First-principles data

We ran LC-ωPBE-D3(BJ)/SMD//B3LYP-D4 on H3PO4-induced Nb–N bond rupture in the oxidized niobium nitride surface model NbO(OH)2-NHNbO(OH)2 under aqueous conditions (1 M etchant, 3 more waters treated explicitly, bond from the metal to the incoming group forms first) (remark: this method missed its lab check; includes the metal's uptake of water; the metal may hold too few waters; forms with a further bridge, which can be much lower, were left out) and found that its relative Gibbs energy of the post-reaction complex (25 °C, separated reactants as zero) is -162.9 kJ/mol.
When hydrolytic Si–N scission by the acid H3O⁺(aq) in a SiF3-NHSiH3 cluster representing silicon nitride (3 extra explicit H2O, [etchant] = 1 M, associative pathway) is calculated with ωB97M-V/C-PCM//B3LYP-D4 (remark: this method missed its lab check), the relative Gibbs energy of the post-reaction complex (25 °C, separated reactants as zero) is -26.6 kJ/mol.
We ran PBE0-D3(BJ)/SMD//B3LYP-D4 on the aqueous cleavage of the In-O bond of In(OH)2(H2O)-OSi(OH)3 (a cluster model of a silicate of In) by HCl (3 further explicit waters, etchant at 1 mol/L, its parts already together, a path on which the metal first binds the new group) (remark: this method missed its lab check; includes the metal's uptake of water; the metal may hold too few waters; forms with a further bridge, which can be much lower, were left out) and found that its relative Gibbs energy of the post-reaction complex (25 °C, separated reactants as zero) is -78.7 kJ/mol.
We ran ωB97M-V/C-PCM//B3LYP-D4 on the aqueous cleavage of the Ge-Ge bond of Ge(OH)2-Ge on an edge of a ten-atom cage cut from germanium and capped with H, as on a (100) face (a cluster model of germanium) by HF2⁻ (3 extra explicit H2O, [etchant] = 1 M, associative pathway) (remark: this method missed its lab check) and found that its relative Gibbs energy of the post-reaction complex (25 °C, separated reactants as zero) is 25.1 kJ/mol.
When the aqueous cleavage of the Ti-O bond of Ti(OH)3-OTi(OH)3 (a cluster model of TiO2) by two HF (3 further explicit waters, etchant at 1 mol/L, its parts already together, a path on which the metal first binds the new group) is calculated with ωB97M-V/C-PCM//B3LYP-D4 (remark: this method missed its lab check; includes the metal's uptake of water; the metal may hold too few waters; forms with a further bridge, which can be much lower, were left out), the relative Gibbs energy of the post-reaction complex (25 °C, separated reactants as zero) is -50.3 kJ/mol.
When the aqueous cleavage of the B-O bond of B(OH)2-OSi(OH)3 (a cluster model of borosilicate glass) by OH⁻ (6 further explicit waters, etchant at 1 mol/L, associative path) is calculated with PBE0-D3(BJ)/SMD//B3LYP-D4 (remark: this method missed its lab check), the relative Gibbs energy of the post-reaction complex (25 °C, separated reactants as zero) is -22.8 kJ/mol.
When the aqueous cleavage of the In-P bond of In(OH)2(H2O)-PH2 (a cluster model of InP) by water (1 further explicit water, in pure water, hydrolysis) is calculated with ωB97M-V/C-PCM//B3LYP-D4 (remark: this method missed its lab check; includes the metal's uptake of water; the metal may hold too few waters), the relative Gibbs energy of the post-reaction complex (25 °C, separated reactants as zero) is 33.8 kJ/mol.
We ran ωB97M-V/SMD//B3LYP-D4 on the reaction of the HF2⁻ anion with Ti(OH)3–OTi(OH)3 (model compound for TiO2) that cleaves the Ti–O linkage in water (1 M etchant, no further explicit water, pathway beginning with the metal binding the incoming group) (remark: this method missed its lab check; includes the metal's uptake of water; the metal may hold too few waters; with so few waters the separated reactants lie too high, so the etchant seems too reactive; forms with a further bridge, which can be much lower, were left out) and found that its relative Gibbs energy of the post-reaction complex (25 °C, separated reactants as zero) is -34.8 kJ/mol.
When the aqueous cleavage of the Si-Si bond of Si(NH2)3-SiH3 (a cluster model of silicon-rich nitride) by F⁻ (3 extra explicit H2O, [etchant] = 1 M, associative pathway) is calculated with ωB97M-V/SMD//B3LYP-D4 (remark: this method missed its lab check), the relative Gibbs energy of the post-reaction complex (25 °C, separated reactants as zero) is -72.0 kJ/mol.
We ran LC-ωPBE-D3(BJ)/SMD//B3LYP-D4 on Ga–O scission by HCl(aq) in a cluster model of In, Ga, Zn or Sn oxide such as IGZO or ITO (Ga(OH)2(H2O)–OIn(OH)2(H2O)) (route starting with metal binding of the new group, in 1 M pre-associated etchant with 3 extra explicit solvent waters) (remark: this method missed its lab check; includes the metal's uptake of water; the metal may hold too few waters; forms with a further bridge, which can be much lower, were left out) and found that its relative Gibbs energy of the post-reaction complex (25 °C, separated reactants as zero) is -73.1 kJ/mol.
When the aqueous cleavage of the Si-C bond of SiF3-CH2CH2SiH3 (a cluster model of SiC or SiCO) by HF2⁻ (3 further explicit waters, etchant at 1 mol/L, associative path) is calculated with PBE0-D3(BJ)/SMD//B3LYP-D4 (remark: this method missed its lab check), the relative Gibbs energy of the post-reaction complex (25 °C, separated reactants as zero) is -85.9 kJ/mol.